DFT results

1. 8-cation-layer free-standing (100) slab of NaCl-type ZnO (Fm-3m), 2×2 cell, with 2 H2O taken up on each face per 36 Å² cell: r²SCAN+rVV10 (remark: not checked against measurements) mean bond length of surface oxygen with 4 cation neighbours 2.08 Å, Bader partial charge averaged over surface oxygen atoms bridging 4 cations -1.29 e, mean bond length of surface oxygen with 5 cation neighbours 2.13 Å, Bader partial charge averaged over surface oxygen atoms bridging 5 cations -1.29 e, average bond length d_avg between surface H₂O and its 1 coordinating cation 2.25 Å, average Bader charge on surface H₂O species coordinated to 1 metal atom 0.01 e